First-principles data

## (101)-oriented alpha-cristobalite SiO$_{2}$ with 4.9 Q3 Si-OH surface sites per nm², band of the Si-O stretch of OH bonded to In and Si (one mode per cell) at the reacting site after the step In-O-H* + HfCl4 → In-O-HfCl3* + HCl (earlier: InMe3 binds at O-H and loses Me as CH4, then H2O replaces the grafted group's Me with OH, releasing CH4 (twice)), lateral cell size 1.6 nm²
r2SCAN+rVV10 results
remark: such values missed their lab check in r2SCAN+rVV10; the product may have lower forms
harmonic wavenumber: 847 1/cm

## adsorbate-free amorphous InGaZnO$_{4}$, band of the rock of CH3 bonded to Al (mixed with the Al-C stretch of CH3 bonded to Al; the 3rd highest in wavenumber of 4 such; one mode per cell) at the reacting site before the step AlMe2* → AlMe* + Me* (earlier: AlMe3 monomer dissociates at its bond to Me), lateral cell size 1.2 nm²
rev-vdW-DF2 results
remark: such values missed their lab check in r2SCAN+rVV10; one small patch, and a learned potential made the glass
harmonic wavenumber: 602 1/cm

## β-Si3N4(0001) with 6.0 OH and 6.0 NH per nm², band of the Si-O stretch of OH bonded to Si (4 modes per cell) at the reacting site before the step O-H* + Hf(NMe2)4 → O-Hf(NMe2)3* + HNMe2, 1.5 nm² cell
r2SCAN+rVV10 results
remark: such values missed their lab check in r2SCAN+rVV10
harmonic band position averaged over modes with intensities as weights: 920 1/cm
ν̃_harm with H replaced by ²H: 919 1/cm

## otherwise H-covered Si(110), band of the rock of AsH2 bonded to Ge (mixed with the wag of AsH2 bonded to Ge; one mode per cell) at the reacting site after the step AsH3(g) → AsH2* + H* (at two bonded surface atoms (bare Ge and bare Ge)), 1.3 nm² cell
PBEsol results
remark: the product may have lower forms
harmonic wavenumber: 588 1/cm

## Ru(0001), with a quarter layer of O in hcp hollows (2×2), band of the C-H stretch of CH bonded to two C and Pt (the higher in wavenumber of 2 such; 3 modes per cell) at the reacting site after the step Pt(MeCp)Me3 → Pt(MeCp)Me2* + Me*, 1.0 nm² cell
rev-vdW-DF2 results
remark: such values missed their lab check in r2SCAN+rVV10; the product may have lower forms
harmonic band position averaged over modes with intensities as weights: 3141 1/cm

## hydroxyl-covered (0001) face of alpha-Al$_{2}$O$_{3}$ with 15.3 bridged OH groups/nm², gain peak (mostly the antisymmetric C-H stretch of CH3 bonded to C) in the infrared difference spectrum (after less before, reacting groups only, field normal to the surface, 20 cm-1 line width) of the step Ru(dmbd)(CO)3 → Ru(dmbd)(CO)2* + CO (dmbd = 2,3-dimethylbutadiene), lateral cell size 1.4 nm²
r2SCAN+rVV10 results
remark: such values missed their lab check in r2SCAN+rVV10; the product may have lower forms
harmonic wavenumber: 3123 1/cm